brizziite (sodium antimonate), -1% biaxial strain in the (0001) plane
functional: hybrid DFT (HSE06)
theoretical smallest direct gap: 4.807 eV
experimental value: unstrained NaSbO3 (ilmenite, R-3): band gap = 3.6 eV

InGa2AlAs4 [R3m]
functional: DFT (r2SCAN)
remark: doubtful: it includes the strain energy of another functional's geometry
ΔE_f: -0.45 eV/atom